Calculated properties

DFT-HSE06 gives interstitially incorporated C close to where the SiO2 film meets the 4H-SiC(11-20) substrate (interface 1, 0.9 Å inside the a-SiO2, the +2 charge state binding to 1 C and 2 Si, the -2 state to 1 C and 2 Si) (remark: one site in one model; includes a wider rearrangement of the stack; this method missed its lab check) an E_t − E_v (+1/0), 4H-SiC of 0.89 eV, an ε(+1/0) relative to the conduction band minimum of 4H-SiC, measured downward of 2.24 eV, a +1/0 CTL referenced to the VBM of amorphous SiO2 of 3.28 eV and an E_C − E_t (+1/0, a-SiO2) of 4.19 eV.